Simulation summary

Calculations on Ta2Ti3Ir [R-3m] with SCAN+rVV10 yield an electronic density of states near the Fermi level (within about 0.2 eV) of 0.845 states/eV per atom.
Calculations on ordered HfCuSiAs₀.₅P₀.₅ [P4mm, tetragonal] with DFT (PBEsol) yield an electronic density of states near the Fermi level (within about 0.2 eV) of 0.169 states/eV per atom, a GH of 89.40 GPa, an E_VRH of 223.3 GPa, a second-order elastic constant C11 of 278.4 GPa, a second-order elastic constant C12 of 96.26 GPa and a second-order elastic constant C13 of 98.11 GPa.
With r2SCAN+SOC, we obtain for TaW5Ti2 [I4/mmm] an electronic density of states near the Fermi level (within about 0.2 eV) of 1.059 states/eV per atom.
Calculations on SrPtCu [P-6m2] (on the lattice of SrPtZn) with WC yield an electronic density of states near the Fermi level (within about 0.2 eV) of 0.385 states/eV per atom and a mean magnitude of the group velocity on the Fermi surface of 6.594 10⁵ m/s.
With HSEsol, we obtain for InAl₄N₂As₃ [R3m, rhombohedral] an electronic density of states near the Fermi level (within about 0.2 eV) of 0.038 states/eV per atom.
Calculations on ZrCoNiZn [F4̄3m, cubic] with hybrid DFT (HSE06) yield an electronic density of states near the Fermi level (within about 0.2 eV) of 0.658 states/eV per atom and a mean magnitude of the group velocity on the Fermi surface of 4.017 10⁵ m/s.
With rev-vdW-DF2, we obtain for NbWSiC₃ [P3m1, trigonal] an electronic density of states near the Fermi level (within about 0.2 eV) of 0.445 states/eV per atom.
Calculations on Re₃Si₄ [I4/mmm, tetragonal] (pressure: 16 GPa) with DFT (PBEsol) yield an electronic density of states near the Fermi level (within about 0.2 eV) of 0.366 states/eV per atom.